Computed values

- NaCl-type BeS: HSE06@PBE calculated band-gap energy 1.9 eV; vs experimental value: BeS (F-43m): band gap = 5.5 eV